Simulation summary

amorphous InGaZnO<sub>4</sub>, O atom (bonded to 1 In, 1 Ga and 1 Zn; 3.29 Å from the defect) at an O vacancy (charge +2; the missing O was bonded to 1 In, 1 Ga and 2 Zn; nearest metals Zn at 1.9 Å, Ga at 2.4 Å, Zn at 2.5 Å, In at 2.6 Å and Ga at 3.4 Å) by HSE06 on r2SCAN geometries (remark: such values missed their lab check; a learned potential made the glass; includes a lasting rearrangement of the glass) => ¹⁷O QCC (C_Q) 4.06 MHz